DFT results

Within GGA-PBEsol, strontium-doped Hf0.5Zr0.5O2 in the polar Pca2_1 phase, Sr on 9.38% of cation sites with compensating V_O on 4.69% of O sites (zero external stress, random alloy modelled by one Zr15Hf14Sr3O61 SQS) (remark: not checked against measurements) is found to have a B_H of 187 GPa and a shear modulus (Voigt–Reuss–Hill average) of 79 GPa.

bismuth-doped HfO2 in the polar Pca2_1 phase, Bi on 6.25% of cation sites with compensating V_O on 1.56% of O sites (zero external stress, random alloy modelled by one Hf30Bi2O63 SQS) was studied in GGA-PBEsol (remark: not checked against measurements), where its B_H equals 202 GPa and its shear modulus (Voigt–Reuss–Hill average) equals 102 GPa.

P21/c ZrO2 with 3.12% of the cations replaced by Mg, charge-balanced by O vacancies at 1.56% site concentration (zero external stress, random alloy modelled by one Zr31MgO63 SQS) was studied in r²SCAN+rVV10 (remark: not checked against measurements), where its B_H equals 185 GPa and its shear modulus (Voigt–Reuss–Hill average) equals 90 GPa.

Within GGA-PBEsol, lead-doped Hf0.5Zr0.5O2 in the polar Pca2_1 phase, Pb on 3.12% of cation sites with compensating V_O on 1.56% of O sites (zero external stress, random alloy modelled by one Zr16Hf15PbO63 SQS) (remark: not checked against measurements) is found to have a B_H of 199 GPa and a shear modulus (Voigt–Reuss–Hill average) of 101 GPa.

Within HSE06 hybrid DFT, ZrO2 (polar orthorhombic, No. 29) doped with Ga and Ta on 6.25% and 6.25% of the cation sites respectively (zero external stress, random alloy modelled by one Zr28Ga2Ta2O64 SQS) (remark: not checked against measurements) is found to have a B_H of 180 GPa and a shear modulus (Voigt–Reuss–Hill average) of 96 GPa.

Within r2SCAN meta-GGA, HfO2 (Pca2₁) doped with Ti at 3.12% of the cation sublattice (zero external stress, random alloy modelled by one Hf31TiO64 SQS) (remark: not checked against measurements) is found to have a B_H of 210 GPa and a shear modulus (Voigt–Reuss–Hill average) of 116 GPa.

Within r²SCAN+rVV10, ZrO2 (polar orthorhombic, No. 29) doped with Sc and Ta on 6.25% and 6.25% of the cation sites respectively (zero external stress, random alloy modelled by one Zr28Sc2Ta2O64 SQS) (remark: not checked against measurements) is found to have a B_H of 208 GPa and a shear modulus (Voigt–Reuss–Hill average) of 109 GPa.

polar orthorhombic (Pca21) HfO2 with Te on 3.12% of the cation sites (stress-free, one quasi-random Hf31TeO64 cell) was studied in r2SCAN meta-GGA (remark: not checked against measurements), where its B_H equals 217 GPa and its shear modulus (Voigt–Reuss–Hill average) equals 116 GPa.

polar orthorhombic (Pca21) ZrO2 with Y on 3.12% of the cation sites and V on 3.12% of the cation sites (stress-free, one quasi-random Zr30YVO64 cell) was studied in r²SCAN+rVV10 (remark: not checked against measurements), where its B_H equals 192 GPa and its shear modulus (Voigt–Reuss–Hill average) equals 99 GPa.

gadolinium-doped ZrO2 in the polar Pca2_1 phase, Gd on 6.25% of cation sites with compensating V_O on 1.56% of O sites (zero external stress, random alloy modelled by one Zr30Gd2O63 SQS) was studied in r²SCAN+rVV10 (remark: not checked against measurements), where its B_H equals 212 GPa and its shear modulus (Voigt–Reuss–Hill average) equals 97 GPa.

tetragonal (P42/nmc) Hf0.5Zr0.5O2 with Nb on 12.5% of the cation sites and N on 6.25% of the anion sites (stress-free, one quasi-random Hf14Zr14Nb4O60N4 cell) was studied in r²SCAN+rVV10 (remark: not checked against measurements), where its B_H equals 183 GPa and its shear modulus (Voigt–Reuss–Hill average) equals 44 GPa.

Within r²SCAN+rVV10, ZrO2 in the tetragonal P42/nmc structure with Sb replacing 12.5% of the cations, charge-balanced by vacancies on 3.12% of the O sites (zero external stress, random alloy modelled by one Zr28Sb4O62 SQS) (remark: not checked against measurements; the tetragonal cell is distorted, and is tetragonal only on average) is found to have a B_H of 179 GPa and a shear modulus (Voigt–Reuss–Hill average) of 59 GPa.

Within GGA-PBEsol, nickel-doped HfO2 in the polar Pca2_1 phase, Ni on 3.12% of cation sites with compensating V_O on 1.56% of O sites (zero external stress, random alloy modelled by one Hf31NiO63 SQS) (remark: not checked against measurements) is found to have a B_H of 212 GPa and a shear modulus (Voigt–Reuss–Hill average) of 105 GPa.

Within GGA-PBEsol, bismuth-doped HfO2 in the polar Pca2_1 phase, Bi on 12.5% of cation sites with compensating V_O on 3.12% of O sites (zero external stress, random alloy modelled by one Hf28Bi4O62 SQS) (remark: not checked against measurements) is found to have a B_H of 175 GPa and a shear modulus (Voigt–Reuss–Hill average) of 82 GPa.

Within r²SCAN+rVV10, vacancy-compensated Sr-doped Pca2₁ HfO2 (Sr on 6.25% of cation sites, vacancies on 3.12% of O sites) with the dopants filling adjacent cation planes normal to b in turn (no external stress, supercell composition Hf30Sr2O62) (remark: not checked against measurements) is found to have a B_H of 201 GPa and a shear modulus (Voigt–Reuss–Hill average) of 103 GPa.

Within r²SCAN+rVV10, P21/c Hf0.5Zr0.5O2 with 9.38% of the cations replaced by Ba, charge-balanced by O vacancies at 4.69% site concentration (zero external stress, random alloy modelled by one Zr15Hf14Ba3O61 SQS) (remark: not checked against measurements) is found to have a B_H of 165 GPa and a shear modulus (Voigt–Reuss–Hill average) of 78 GPa.